DFT-PBE predicts that In4Ga2Al2Sb3As5 [Pm] (remark: doubtful: it includes the strain energy of another functional's geometry) has an excess enthalpy over a mechanical mixture of R3m In₂GaAlAs₄ and R3m In₂GaAlSb₄ of 30.13 meV/atom.